First-principles data

DFT-LDA run on orthorhombic Mg4O5Zn [Immm, No. 71], under biaxial strain of -3% in the (010) plane, other dimensions fixed finished: calculated band gap E_g = 3.81 eV
hybrid DFT (HSE06) run on Pb4Zr3O10 [I4/mmm], on the lattice of Ba4Zr3O10 finished: calculated band gap E_g = 3.10 eV